Calculated properties

Q: What does WC give for HfSi [No. 65] (on the lattice of TiSi) (remark: doubtful)?
A: The near-Fermi-level density of states (DOS, window half-width ≈ 0.2 eV) is 0.321 states/eV per atom.

Q: What does WC give for ZrTiSi<sub>2</sub> [No. 11]?
A: The near-Fermi-level density of states (DOS, window half-width ≈ 0.2 eV) is 0.291 states/eV per atom.

Task: estimate the DFT (PBE) result for MnCoPt<sub>3</sub>Ni<sub>3</sub> [No. 115].
Answer: near-Fermi-level density of states (DOS, window half-width ≈ 0.2 eV) 1.032 states/eV per atom, near-E<sub>F</sub> spin polarization -56.97 % and maximum local spin moment 3.624 μB

Q: What does PBE+D3 give for LiAgB<sub>2</sub> [No. 187] (at 6 GPa)?
A: The near-Fermi-level density of states (DOS, window half-width ≈ 0.2 eV) is 0.144 states/eV per atom.

Q: What does DFT (r2SCAN) give for In<sub>2</sub>B<sub>2</sub>SbP<sub>3</sub> [No. 42]?
A: The near-Fermi-level density of states (DOS, window half-width ≈ 0.2 eV) is 0.395 states/eV per atom.

Task: estimate the RPBE result for Rb4CuBiBr3 [P-6m2].
Answer: near-Fermi-level density of states (DOS, window half-width ≈ 0.2 eV) 0.345 states/eV per atom

Task: estimate the DFT (PBEsol) result for FeRhPdNi [No. 47].
Answer: near-Fermi-level density of states (DOS, window half-width ≈ 0.2 eV) 0.809 states/eV per atom, Fermi velocity averaged over the Fermi surface 3.355 10⁵ m/s, near-E<sub>F</sub> spin polarization -9.37 % and maximum local spin moment 3.026 μB

Task: estimate the WC result for cubic Laves phase LaNi<sub>2</sub> (-4.5% biaxial strain in the (001) plane).
Answer: near-Fermi-level density of states (DOS, window half-width ≈ 0.2 eV) 0.568 states/eV per atom

Task: estimate the DFT (PBE) result for Ti<sub>2</sub>TaNbN<sub>4</sub> [No. 10] (at 8 GPa).
Answer: near-Fermi-level density of states (DOS, window half-width ≈ 0.2 eV) 0.425 states/eV per atom

Task: estimate the LDA (VWN) result for 3R beta-In<sub>2</sub>Se<sub>3</sub> (on the lattice of Sb2Se3) (remark: doubtful).
Answer: near-Fermi-level density of states (DOS, window half-width ≈ 0.2 eV) 0.109 states/eV per atom

Q: What does rSCAN give for WCoNi<sub>2</sub> [No. 216]?
A: The near-Fermi-level density of states (DOS, window half-width ≈ 0.2 eV) is 1.078 states/eV per atom and the Fermi velocity averaged over the Fermi surface is 2.121 10⁵ m/s.

Task: estimate the DFT (PBE) result for NaS [P63/mmc].
Answer: near-Fermi-level density of states (DOS, window half-width ≈ 0.2 eV) 2.030 states/eV per atom, Fermi velocity averaged over the Fermi surface 1.219 10⁵ m/s and relative total energy (P-62m phase taken as zero) 598.7 meV/atom

Task: estimate the BLYP result for CrTiHfN<sub>3</sub> [No. 44] (+2% biaxial strain in the (001) plane, other dimensions held).
Answer: near-Fermi-level density of states (DOS, window half-width ≈ 0.2 eV) 0.382 states/eV per atom, near-E<sub>F</sub> spin polarization -22.54 % and maximum local spin moment 2.306 μB

Q: What does LAK give for Pb3Ge5 [Pmm2] (on the lattice of Sn3Ge5)?
A: The near-Fermi-level density of states (DOS, window half-width ≈ 0.2 eV) is 0.096 states/eV per atom.

Q: What does DFT (PBE) give for Hf3ZrC2N2 [P4mm]?
A: The near-Fermi-level density of states (DOS, window half-width ≈ 0.2 eV) is 0.203 states/eV per atom.

Task: estimate the DFT (PBEsol) result for CsCl-type AuLi [Pm-3m].
Answer: near-Fermi-level density of states (DOS, window half-width ≈ 0.2 eV) 0.239 states/eV per atom, stiffness matrix element C11 57.55 GPa, stiffness matrix element C12 74.94 GPa and stiffness matrix element C44 50.94 GPa